Calculated properties

Within r²SCAN on HSE06 geometries, Cr$_{\mathrm{Ga}}$ in GaAs (charge 0, spin 3/2, about C3v symmetry, nucleus: As with 4 Ga at 2.45 to 2.46 Å, 6.18 Å from the atom with the most spin, mean of 6 alike) is found to have a net spin on the atom (in its Voronoi cell) of -0.016 electrons.

A N$_{\mathrm{O}}$-Zr$_{\mathrm{Hf}}$ pair in o-HfO$_{2}$ (#29) (charge 0, spin 1/2, on the O site with 3 Hf at a mean 2.10 Å, about C1 symmetry, nucleus: Zr with 6 O at 2.04 to 2.24 Å and 1 N at 2.19 Å, part of the defect, 2.19 Å from the atom with the most spin) was studied in PBEsol on HSE06 geometries (remark: the electron may be partly the host's own), where its net spin on the atom (in its Voronoi cell) equals -0.005 electrons.

Within HSE06, Cr$_{\mathrm{Si}}$ in β-SiC (3C polytype, charge +1, spin 1/2, about D2d symmetry, nucleus: Si with 4 C at 1.88 to 1.92 Å, 3.09 Å from the atom with the most spin, mean of 4 alike) is found to have a net spin on the atom (in its Voronoi cell) of -0.003 electrons, a net p spin on the atom (in its PAW sphere) of -0.002 electrons and a net d spin on the atom (in its PAW sphere) of -0.001 electrons.

Within HSE06, a C$_{\mathrm{O}}$-Cl$_{\mathrm{O}}$ pair in sapphire (Al$_{2}$O$_{3}$) (charge 0, spin 1/2, about C1 symmetry, nucleus: Al with 5 O at 1.78 to 2.03 Å and 1 Cl at 2.28 Å, 4.86 Å from the atom with the most spin) is found to have a net spin on the atom (in its Voronoi cell) of 0.014 electrons, a net s spin on the atom (in its PAW sphere) of 0.002 electrons, a net p spin on the atom (in its PAW sphere) of 0.004 electrons and a net d spin on the atom (in its PAW sphere) of 0.002 electrons.

Within HSE06, Pd on Ga's site in β-Ga2O3 (C2/m) (charge -1, spin 1, on the Ga site with 6 O at a mean 2.00 Å, about Cs symmetry, nucleus: Pd with 6 O at 2.12 to 2.24 Å, part of the defect and with the most spin) is found to have a net spin on the atom (in its Voronoi cell) of 1.433 electrons, a net s spin on the atom (in its PAW sphere) of -0.001 electrons, a net p spin on the atom (in its PAW sphere) of -0.003 electrons and a net d spin on the atom (in its PAW sphere) of 1.429 electrons.

Within PBEsol on HSE06 geometries, Ni$_{\mathrm{Si}}$ in zinc-blende Si$_{0.5}$Ge$_{0.5}$ (#216) (an ordered alloy, charge -2, spin 1, about C3v symmetry, nucleus: Si with 4 Ge at 2.40 to 2.41 Å, 3.87 Å from the atom with the most spin, mean of 6 alike) (remark: not a gapped ground state in this method) is found to have a net spin on the atom (in its Voronoi cell) of 0.040 electrons.

Al on Zr's site next to W on Hf's site in HfZrO4 (Pc) (polar orthorhombic phase, Hf and Zr in alternate (001) planes, charge 0, spin 1/2, about C1 symmetry, nucleus: W with 7 O at 1.91 to 2.25 Å, part of the defect and with the most spin) was studied in PBEsol on HSE06 geometries, where its net spin on the atom (in its Voronoi cell) equals 0.673 electrons.

Within PBEsol on HSE06 geometries, Al on Zr's site next to Y on Zr's site in monoclinic ZrO2 (P21/c) (charge -1, spin 1/2, about C1 symmetry, nucleus: Y with 7 O at 2.16 to 2.57 Å, part of the defect, 2.57 Å from the atom with the most spin) (remark: this charge is never the stable one) is found to have a net spin on the atom (in its Voronoi cell) of 0.009 electrons.